Calculated properties

transition-state theory on HSE06-D3(BJ)//r²SCAN+rVV10 run on amorphous Si3N4 surface with 4.3 NH2 nm⁻² and 4.3 NH nm⁻², reaction NH2* + EtSH → SEt* + NH3 (EtSH = ethanethiol), in-plane cell area 1.16 nm², pressure of the gas 10 Pa (remark: r2SCAN+rVV10 missed its lab check on sticking probabilities; its edge-sharing tetrahedra may be unusually reactive; one patch of a glass that a learned potential made; the slab has a lower form) finished: log10 of the net turnover frequency in s⁻¹ at 150 °C, neglecting competing reactions = -5.9, log10 of the net turnover frequency in s⁻¹ at 250 °C, neglecting competing reactions = -4.8, log10 of the net turnover frequency in s⁻¹ at 350 °C, neglecting competing reactions = -4.1, log10 of the net turnover frequency in s⁻¹ at 450 °C, neglecting competing reactions = -3.6
transition-state theory on rev-vdW-DF2//r²SCAN+rVV10 run on bare Ru(0001) slab, reaction RuO4 → RuO3* + O* at a full inhibitor layer of acetic acid (bound by AcOH → C2H3O2* + ½ H2; 7.6 per nm²), in-plane cell area 1.57 nm², pressure of the gas 10 Pa (remark: not checked against measurements; each molecule is taken to wait as the bound ion; no saddle was found; the adsorbed precursor is ionized, so this holds only at about one per cell; the inhibitors move aside, over an unknown barrier; the product can fall back, so it assumes a further step that takes 1 s; the products lie above the transition state; with estimated vibrations) finished: log10 of the net turnover frequency in s⁻¹ at 150 °C, neglecting competing reactions = -22.0, log10 of the net turnover frequency in s⁻¹ at 250 °C, neglecting competing reactions = -20.1, log10 of the net turnover frequency in s⁻¹ at 350 °C, neglecting competing reactions = -18.9
transition-state theory on optB88-vdW//r²SCAN+rVV10 run on bare Cu(111) slab, reaction [C6H5S]* + HfCp(NMe2)3 → NMe2* + [C6H5S]Hf(C5H5)(NMe2)2 (HfCp(NMe2)3 = (cyclopentadienyl)tris(dimethylamido)hafnium) at a full inhibitor layer of benzenethiol (bound by PhSH → C6H5S* + ½ H2; 5.4 per nm²), in-plane cell area 1.48 nm², pressure of the gas 10 Pa (remark: not checked against measurements; a surface atom is drawn up, over an unknown barrier; an inhibitor lifts off the surface, over an unknown barrier; from a constrained structure, not a true saddle; the product can fall back, so it assumes a further step that takes 1 s; with estimated vibrations) finished: log10 of the net turnover frequency in s⁻¹ at 150 °C, neglecting competing reactions = -14.6, log10 of the net turnover frequency in s⁻¹ at 250 °C, neglecting competing reactions = -14.7, log10 of the net turnover frequency in s⁻¹ at 350 °C, neglecting competing reactions = -12.5
transition-state theory on optB88-vdW//r²SCAN+rVV10 run on bare W(110), reaction HfCp(NMe2)3 → C11H22HfN3* + H* (by C-H scission; HfCp(NMe2)3 = (cyclopentadienyl)tris(dimethylamido)hafnium) at a full inhibitor layer of butylamine (bound by BuNH2 → C4H10N* + ½ H2; 6.1 per nm²), 1.48 nm² cell, gas at 10 Pa (remark: not checked against measurements; from a constrained structure, not a true saddle; the final products' energy is unknown; the inhibitors move aside, over an unknown barrier; with estimated vibrations) finished: log10 of the net turnover frequency in s⁻¹ at 150 °C, neglecting competing reactions = -95.7, log10 of the net turnover frequency in s⁻¹ at 250 °C, neglecting competing reactions = -78.8, log10 of the net turnover frequency in s⁻¹ at 350 °C, neglecting competing reactions = -67.3
transition-state theory on rev-vdW-DF2//r²SCAN+rVV10 run on amorphous SiO2 with 4.1 OH per nm², reaction PH2(tBu) → C4H10P* + H* (by P-H scission, with the H going to the surface's O, opening one of the surface's Si-O bonds; PH2(tBu) = (tert-butyl)phosphine), 1.45 nm² cell, gas at 10 Pa (remark: this method missed its lab check on sticking probabilities; a lower path may exist; one patch of a glass that a learned potential made; the product can fall back, so it assumes a further step that takes 1 s; the slab has a lower form; with estimated vibrations) finished: log10 of the net turnover frequency in s⁻¹ at 150 °C, neglecting competing reactions = -21.6, log10 of the net turnover frequency in s⁻¹ at 250 °C, neglecting competing reactions = -20.1, log10 of the net turnover frequency in s⁻¹ at 350 °C, neglecting competing reactions = -19.2, log10 of the net turnover frequency in s⁻¹ at 450 °C, neglecting competing reactions = -18.5
transition-state theory on rev-vdW-DF2//r²SCAN+rVV10 run on amorphous Al2O3 with 7.2 OH/nm², reaction MoCl5 → MoCl4* + Cl* at a full inhibitor layer of hexanethiol (bound by HexSH + OH* → C6H13S* + H2O; 4.5 per nm²), less one molecule per cell,, in-plane cell area 1.11 nm², pressure of the gas 10 Pa (remark: not checked against measurements; in the adsorbed product the ligand only bridges to the surface; one patch of a glass that a learned potential made; the product can fall back, so it assumes a further step that takes 1 s; the slab has a lower form; the top may be a constrained point on the way into the layer; with estimated vibrations) finished: log10 of the net turnover frequency in s⁻¹ at 250 °C, neglecting competing reactions = -12.4, log10 of the net turnover frequency in s⁻¹ at 400 °C, neglecting competing reactions = -12.7, log10 of the net turnover frequency in s⁻¹ at 550 °C, neglecting competing reactions = -12.9
transition-state theory on rev-vdW-DF2//r²SCAN+rVV10 run on amorphous MoO3 with 4.1 OH per nm² (a model of molybdenum's native oxide), reaction O-H* + MoO2Cl2 → O-MoO2Cl* + HCl at a full inhibitor layer of aniline (bound by aniline + OH* → C6H6N* + H2O; 2.7 per nm²), less one molecule per cell,, 1.46 nm² cell, gas at 10 Pa (remark: not checked against measurements; a structure isn't fully relaxed; from a constrained structure, not a true saddle; one patch of a glass that a learned potential made; with estimated vibrations) finished: log10 of the net turnover frequency in s⁻¹ at 250 °C, neglecting competing reactions = 0.3, log10 of the net turnover frequency in s⁻¹ at 400 °C, neglecting competing reactions = 0.2, log10 of the net turnover frequency in s⁻¹ at 550 °C, neglecting competing reactions = 0.2
transition-state theory on HSE06-D3(BJ)//r²SCAN+rVV10 run on native copper oxide modeled as Cu2O(100) with 5.6 bridging OH nm⁻², reaction Hf(NMe2)4 → Hf(NMe2)3* + NMe2* (Hf(NMe2)4 = tetrakis(dimethylamido)hafnium) at a full inhibitor layer of bis(dimethylamino)dimethylsilane (bound by SiMe2(NMe2)2 + H* → SiC4H12N* + C2H7N; 1.4 per nm²), in-plane cell area 1.43 nm², pressure of the gas 10 Pa (remark: not checked against measurements; from a constrained structure, not a true saddle; in the adsorbed product the ligand only bridges to the surface; the product can fall back, so it assumes a further step that takes 1 s; with estimated vibrations) finished: log10 of the net turnover frequency in s⁻¹ at 150 °C, neglecting competing reactions = -35.7, log10 of the net turnover frequency in s⁻¹ at 250 °C, neglecting competing reactions = -32.4, log10 of the net turnover frequency in s⁻¹ at 350 °C, neglecting competing reactions = -30.2
transition-state theory on r²SCAN+rVV10 run on amorphous HfO2 with 6.7 OH/nm², reaction Hf(NEtMe)4 → HfC12H32N4(H)* (in which the surface's O-H bond parts, with what it took from the surface in brackets; Hf(NEtMe)4 = tetrakis(ethylmethylamido)hafnium) at a full inhibitor layer of acetic acid (bound by AcOH + OH* → C2H3O2* + H2O; 6.7 per nm²), less one molecule per cell,, in-plane cell area 1.19 nm², pressure of the gas 10 Pa (remark: not checked against measurements; crowded by its periodic images; one patch of a glass that a learned potential made; the product can fall back, so it assumes a further step that takes 1 s; with estimated vibrations) finished: log10 of the net turnover frequency in s⁻¹ at 150 °C, neglecting competing reactions = -5.7, log10 of the net turnover frequency in s⁻¹ at 250 °C, neglecting competing reactions = -5.9, log10 of the net turnover frequency in s⁻¹ at 350 °C, neglecting competing reactions = -7.2
transition-state theory on r²SCAN+rVV10 run on amorphous WO3 with 4.1 OH/nm² (model of the native oxide on W), reaction O-H* + HfCl4 → O-HfCl3* + HCl at a full inhibitor layer of acetic acid (bound by AcOH + OH* → C2H3O2* + H2O; 3.4 per nm²), less one molecule per cell,, in-plane cell area 1.46 nm², pressure of the gas 10 Pa (remark: not checked against measurements; a structure isn't fully relaxed; one patch of a glass that a learned potential made; other bonds change too; with estimated vibrations) finished: log10 of the net turnover frequency in s⁻¹ at 150 °C, neglecting competing reactions = 2.3, log10 of the net turnover frequency in s⁻¹ at 250 °C, neglecting competing reactions = 3.9, log10 of the net turnover frequency in s⁻¹ at 350 °C, neglecting competing reactions = 3.9
transition-state theory on rev-vdW-DF2//r²SCAN+rVV10 run on clean (100)-oriented TiN surface, reaction RuCp2 → C10H9Ru* + H* (by C-H scission, with the H going to the surface's N; RuCp2 = bis(cyclopentadienyl)ruthenium) at a full inhibitor layer of acetic acid (bound by AcOH → C2H3O2* + ½ H2; 5.6 per nm²), in-plane cell area 1.78 nm², pressure of the gas 10 Pa (remark: not checked against measurements; a higher saddle may lie on the way; a product has no bond to the surface, and might desorb; the product can fall back, so it assumes a further step that takes 1 s; with estimated vibrations) finished: log10 of the net turnover frequency in s⁻¹ at 150 °C, neglecting competing reactions = -41.2, log10 of the net turnover frequency in s⁻¹ at 250 °C, neglecting competing reactions = -35.6, log10 of the net turnover frequency in s⁻¹ at 350 °C, neglecting competing reactions = -31.8
transition-state theory on optB88-vdW//r²SCAN+rVV10 run on Si(100) (2×1) reconstructed surface with every dimer atom capped by one Cl, reaction Cl* + AsH3 → AsH2* + HCl, in-plane cell area 1.18 nm², pressure of the gas 10 Pa (remark: r2SCAN+rVV10 missed its lab check on sticking probabilities) finished: log10 of the net turnover frequency in s⁻¹ at 150 °C, neglecting competing reactions = -11.2, log10 of the net turnover frequency in s⁻¹ at 250 °C, neglecting competing reactions = -8.9, log10 of the net turnover frequency in s⁻¹ at 350 °C, neglecting competing reactions = -7.3, log10 of the net turnover frequency in s⁻¹ at 450 °C, neglecting competing reactions = -6.1